First-principles data

With PBEsol+SOC, we obtain for TaTi2S2Se4 (Cm) (with the lattice vectors of TaSn2S2Se4) a total magnetic moment per atom of 0.11 μ_B/atom.
Calculations on Sc4CoAg3 (P4/mmm) (uniaxially strained by +2.4% along [001]) with EV93 yield a total magnetic moment per atom of 0.05 μ_B/atom.